DFT results

hexagonal Pd2Sn [#189], (10-10) facet, 12.8 Å thick layer | r2SCAN+SOC | D(E) averaged from about 0.2 eV below to about 0.2 eV above EF 0.300 states/eV per atom
tetragonal Y2CuGa [#123] | PBEsol | elastic constant C13 56.73 GPa | elastic constant C33 117.7 GPa | elastic constant C44 45.34 GPa | VRH Poisson's ratio 0.281 | polycrystalline longitudinal elastic wave velocity vl 4.524 km/s | polycrystalline transverse sound velocity 2.498 km/s
tetragonal TiIn3 [#139], neutral In-on-Ti antisite defect, 36 atoms/cell | PBEsol | D(E) averaged from about 0.4 eV below to about 0.4 eV above EF 0.502 states/eV per atom
Fr8Hg2AsP3 [Pm] | r2SCAN+D4+SOC (remark: doubtful: it includes the strain energy of another functional's geometry) | E_form -0.47 eV atom⁻¹
In4PAs2Sb [I-4], neutral As-on-Sb antisite, 32-atom cell, from the pure elements | r2SCAN | ΔEf -0.37 eV
trigonal Sr2YS3 [#164] | SOGGA | D(E) averaged from about 0.4 eV below to about 0.4 eV above EF 0.258 states/eV per atom
monoclinic Ba3Pd2Cu2 [#12] | PBEsol | E_form -0.26 eV atom⁻¹
hexagonal BaCaGa2Si2 [#194], neutral vacant Ga site, 36 atoms/cell | r2SCAN | average nearest-neighbor outward relaxation at the defect site 0.003 Å | maximum atomic displacement in the host lattice 0.233 Å